First-principles data

Sn4Ti7 (10-11) (R-3m, No. 166) (14.3 Å film) was studied in DFT (r2SCAN), where its near-Fermi-level density of states (DOS, window half-width ≈ 0.2 eV) equals 0.982 states/eV per atom. A neutral missing Ag atom (v_Ag) in Cu5AgCo (I4mm, No. 107) (35-atom cell, from the pure elements) was studied in PET-OMat-S (machine-learned potential), where its defect formation enthalpy ΔHf equals 0.1 eV. Within LDA (VWN), the (001) surface of V3Ru (Cmcm) (10.4 Å film) is found to have a near-Fermi-level density of states (DOS, window half-width ≈ 0.2 eV) of 0.996 states/eV per atom. Within r²SCAN+D3(BJ), a 2D sheet of PtOF2 (Pca21, No. 29) (1 layer) is found to have a ΔHf of -1.1 eV/atom. Within hybrid DFT (HSE06), a Ru substitutional on Ge (Ru_Ge) (site 3 of 3) in triclinic CaGe2O5 (1 in 8) is found to have a unit-cell edge length a of 5.366 Å, a b of 5.625 Å, a c-axis length of 6.902 Å, an average of the 4 shortest interatomic distances from the doping site of 1.860 Å and a per-atom volume change ΔV/V0 of 0.211 %. Pb substituting for Ga in SrIrGaO6 (P312) (1 in 6) was studied in hybrid DFT (HSE06) (remark: doubtful: this method may have relaxed the cell to another structure than the given one), where its near-Fermi-level density of states (DOS, window half-width ≈ 0.4 eV) equals 0.301 states/eV per atom. Within v2-sregTM, a neutral Al-on-Ti antisite in SrTiPt2Al (I-4m2) (25-atom cell) is found to have a near-Fermi-level density of states (DOS, window half-width ≈ 0.4 eV) of 0.761 states/eV per atom. Pb substituting for In (site 2 of 6) in In6NP3As2 (Pm) (1 in 12) was studied in DFT (PBEsol), where its substitution energy E_sub equals 1.0 eV. Zn2Cd2MgSe5 (R3m, No. 160) was studied in r²SCAN+D3(BJ)-ATM, where its electron effective mass equals 0.13 m₀. Within r²SCAN+SOC, the (001) surface of SrRu2Ge2 (Fddd) (9.7 Å film) is found to have a near-Fermi-level density of states (DOS, window half-width ≈ 0.2 eV) of 0.463 states/eV per atom. Within DFT (r2SCAN), fcc elemental silver (311) (12.2 Å film) is found to have a surface formation energy of 1.1 J m-2. Measurements on Ag (Fm-3m) find a mean surface energy of 1.14 J/m² (crystal-vapor). A slab cut parallel to the (110) plane of CuTiHf (about 11 Å thick, with Au for the outermost Cu) was studied in DFT (PBEsol), where its workfunction equals 4.2 eV. A P substitutional on S (P_S) (site 1 of 3) in SnHfS3Se (Imm2, No. 44) (1 in 12) was studied in RS-DDH, where its computed occupied-unoccupied gap equals 0.000 eV. Within DSH, a Te substitutional on Cl (Te_Cl) in CN5H4Cl (Cc, No. 9) (1 in 4) is found to have a computed occupied-unoccupied gap of 3.253 eV, a net magnetic moment of the simulation cell (spin only) of 1 Bohr magnetons and a maximum local spin moment of 0.291 Bohr magnetons. Within DFT (r2SCAN), AlCo8 (001) (I4/mmm, No. 139) (7.0 Å film) is found to have a surface formation energy of 2.4 J m-2. Within DFT (r2SCAN), HgSn2PbTe4 (Pmmm, No. 47) is found to have a near-Fermi-level density of states (DOS, window half-width ≈ 0.4 eV) of 0.260 states/eV per atom. Mo substituting for Nb in PtNb2Te6 (C2/m) (1 in 10) was studied in r²SCAN+rVV10, where its substitution energy E_sub equals 1.2 eV. RaAs2O6 (P-31m, No. 162) was studied in r²SCAN+D3(BJ)-ATM, where its ΔHf equals -1.9 eV/atom. RhYMg (Pnma, No. 62) was studied in hybrid DFT (HSE06) (remark: doubtful: it includes the strain energy of another functional's geometry), where its ΔHf equals -0.8 eV/atom. SnPb3S2Se2 (110) (P4/mmm, No. 123) (11.9 Å film) was studied in DFT (LDA) (remark: doubtful: it includes the strain energy of another functional's geometry), where its surface formation energy equals 0.4 J m-2. Within Stillinger-Weber (force field), Hg4CdSSe4 (I-4m2, No. 119) is found to have a Voigt–Reuss–Hill shear modulus of 22.03 GPa, a polycrystalline Young's modulus (Hill) of 58.29 GPa, an elastic constant C11 of 87.17 GPa, an elastic constant C12 of 34.02 GPa, an elastic constant C13 of 43.69 GPa and an elastic constant C33 of 77.21 GPa. Within r²SCAN+D4, CuFrO2 (Cmcm, No. 63) (remark: doubtful) is found to have an electron effective mass of 1.75 m₀. Within r²SCAN+SOC, a neutral Se vacancy (site 2 of 2) in Sc6SiAs2Se3 (C2/m) (36-atom cell, from the pure elements) (remark: doubtful: it includes the strain energy of another functional's geometry) is found to have a defect formation enthalpy ΔHf of 4.4 eV. Within BLYP, a neutral F interstitial in GeSi7C7Sn (Pmm2) (32-atom cell) is found to have a near-Fermi-level density of states (DOS, window half-width ≈ 0.4 eV) of 0.053 states/eV per atom.